DFT results

crystal, system, method, remark, "decades of uptake selectivity, oxidised W over SiO2, at 350 °C"
amorphous WO3 with 4.1 OH per nm² (a model of tungsten's native oxide) versus amorphous SiO2 with 4.1 OH per nm², "initial uptake of bis(cyclopentadienyl)dihydridomolybdenum with no inhibitor, precursor at 10 Pa", transition-state theory on HSE06-D3(BJ)//r²SCAN+rVV10 (no better than guessing on published processes), "r2SCAN+rVV10 missed its lab check on sticking probabilities; first steps on ideal surfaces, not a film's selectivity; one patch of a glass that a learned potential made; the slab has a lower form; this approach missed its lab check on selectivity; uptake on SiO2 may be too high", 2.1